First-principles data

According to DFT-r2SCAN, Sr2ZrSnO6 (space group P4/mbm) has an electron effective mass of 0.38 m_e.

According to DFT-PBEsol, caesium lead triiodide (space group I4/mcm) (+3.6% uniaxial strain along [100], other dimensions held) has an electron effective mass of 0.17 m_e.

At the PBEsol+SOC level, a two-dimensional crystal of tungsten sulfide selenide (+2.25% uniaxial strain along a shortest lattice vector) (remark: doubtful: the result may have an error that comes from the set-up or the analysis) shows an electron effective mass of 0.30 m_e.

At the DFT-PBEsol level, In2GaAlO6 (space group Cm) shows an electron effective mass of 0.23 m_e.

According to DFT-PBE, Al2TaNbO8 (space group Cm) (-1.5% biaxial strain in the (001) plane) has an electron effective mass of 1.47 m_e.

According to DFT (LDA), InPb2VO6 (space group Amm2) has an electron effective mass of 1.24 m_e.

At the DFT (LDA) level, Sc2InGaO6 (space group R3) (+3% uniaxial strain along [1-100]) shows an electron effective mass of 0.43 m_e.

According to DFT-PBE, SnPtS4 (space group P3m1) has an electron effective mass of 0.55 m_e.

At the DFT-r2SCAN level, MgCdZn4O6 (space group P2/m) (-0.8% biaxial strain in the (001) plane) shows an electron effective mass of 0.22 m_e.

At the DFT-PBEsol level, zirconium(IV) silicate (space group P-4m2) shows an electron effective mass of 0.34 m_e.

At the GLLB-SC level, wurtzite magnesium monoxide (space group P6_3mc) shows an electron effective mass of 0.43 m_e.

According to DFT-PBE, rutile-type calcium dibromide (+1% uniaxial strain along [110]) has an electron effective mass of 0.74 m_e.

According to PW91, ScInO3 (space group R3c) (on the lattice of ScBiO3) has an electron effective mass of 0.37 m_e.

At the DFT (LDA) level, GeSn2N4 (space group P2_1/m) shows an electron effective mass of 0.15 m_e.

According to DFT-PBE, a sheet of GeSb2Se2Te2 (-0.75% biaxial strain in its plane) (remark: doubtful) has an electron effective mass of 0.14 m_e.

According to DFT-r2SCAN, MgZn3O4 (space group Amm2) has an electron effective mass of 0.25 m_e.

According to DFT-PBEsol, Al4InN5 (space group R-3m) has an electron effective mass of 0.48 m_e.

At the DFT-r2SCAN level, HfSO5 (space group Pnma) shows an electron effective mass of 0.95 m_e.

According to PBE+D3, AuAgBrI (space group P3m1) (remark: doubtful: the gap is so narrow that the bands may be inverted) has an electron effective mass of 0.15 m_e.

At the DFT-PBE level, LiI (space group P63mc) shows an electron effective mass of 0.34 m_e.

According to DFT-r2SCAN, Mg2ZnSSe2 (space group I-4m2) has an electron effective mass of 0.21 m_e.

According to AM05, InAlO3 (space group R3m) (-3% biaxial strain in the (11-20) plane, other dimensions held) has an electron effective mass of 0.29 m_e.

According to DFT-r2SCAN, CdZn3Se2Te2 (space group Pm) (-1.2% biaxial strain in the (001) plane) has an electron effective mass of 0.11 m_e.

At the DFT (LDA) level, CdAlTlTe4 (space group I-4) (on the lattice of CdAlInTe4) (remark: doubtful) shows an electron effective mass of 0.39 m_e.